Simulation summary

- rhombohedral CuCNSe in #160, lattice parameters set to CuCNS values: HSEsol theoretical band gap 2.75 eV
- rhombohedral K2SrGeCl6 in #146: DD-r2SCANH theoretical smallest direct gap 6.513 eV
- rhombohedral InGa4P2Sb3 in #160, at 1 GPa: r2SCAN+SOC theoretical band gap 0.00 eV
- tetragonal magnesium silver tin sulfide MgAg2SnS4 in #111, -3% (001) biaxial strain: HSE volume 23.5 Å³/atom